Computed values

[r2SCAN] Au₂GeO₃ [Cmc2₁, No. 36]: theoretical band gap = 0.0 eV
[r2SCAN+rVV10] SrPtSn [Pnma, No. 62]: theoretical band gap = 0.0 eV
[HSE06] MnZr₄(PO₄)₆ [R-3, No. 148]: theoretical band gap = 5.7 eV
[PBEsol] Ca₄Cu₃Ga [Pmm2, No. 25]: theoretical band gap = 0.0 eV